PBEsol gives Zr₂CrTi₂Mn in No. 63 an energy of formation of -0.1 eV per atom.
r2SCAN predicts that Sc₃RhGaAl₂SnGe in No. 44 has an energy of formation of -0.8 eV per atom.
PBEsol predicts that Fe4Co3Ni in I4/mmm has an energy of formation of 0.0 eV per atom.
HSE06 predicts that CuCo in No. 51 (remark: doubtful) has an energy of formation of 0.0 eV per atom.
PET-OMat-S (machine-learned potential) predicts that MoCoIrGe in No. 216 has an energy of formation of 0.0 eV per atom.
r2SCAN+rVV10 gives MnZr₃O in No. 63 an energy of formation of -1.2 eV per atom.
r2SCAN predicts that Mg₂CrTaN₄ in No. 10 has an energy of formation of -1.2 eV per atom.
PBEsol predicts that Mg₂N₂S in No. 12 has an energy of formation of -0.7 eV per atom.
r2SCAN gives CrGaF₆ in No. 143 an energy of formation of -3.0 eV per atom.
LDA gives manganese disulfide in No. 136 (remark: doubtful: it includes the strain energy of another functional's geometry) an energy of formation of -0.6 eV per atom. In the lab, MnS2 (Pa-3) shows a formation enthalpy of -223.9 kJ/mol (298 K).
revTPSS predicts that Mn2N in P63/mmc has an energy of formation of -0.3 eV per atom.
r2SCAN gives VPdGa in P63/mmc (remark: not the ground state; doubtful) an energy of formation of -0.3 eV per atom.
PBEsol gives La₂Rh₄PdBi₃ in No. 115 an energy of formation of -0.5 eV per atom.
PBEsol gives CsLaAs in No. 44 an energy of formation of -0.4 eV per atom.
r2SCAN predicts that ordered Ta₁.₅Nb₁.₅Pt in No. 25 has an energy of formation of -0.5 eV per atom.
r2SCAN predicts that Nb₃SnS₆ in No. 182 has an energy of formation of -1.2 eV per atom.